Computed values

amorphous indium gallium zinc oxide with an atomic ratio of In:Ga:Zn = 1:4:1, O atom (bonded to 2 In and 1 Ga; 3.80 Å from the defect) at interstitial H (charge +1; as a hydroxyl; nearest metals Ga at 2.3 Å, Ga at 2.6 Å, In at 2.7 Å, Zn at 3.0 Å and Ga at 3.2 Å) by HSE06 on r2SCAN geometries (remark: such values missed their lab check; a learned potential made the glass) => ¹⁷O quadrupolar coupling constant C_Q 6.06 MHz
amorphous Ga-Zn oxide (Ga:Zn = 2:1), O atom (bonded to 2 Ga and 1 Zn; 3.08 Å from the defect) at interstitial H (charge -1; as a hydroxyl; nearest metals Zn at 2.3 Å, Ga at 2.4 Å, Ga at 2.5 Å, Zn at 2.6 Å and Ga at 3.3 Å) by HSE06 on r2SCAN geometries (remark: such values missed their lab check; a learned potential made the glass; it may ionize in a larger cell; metals trap two of the electrons) => ¹⁷O quadrupolar coupling constant C_Q 6.22 MHz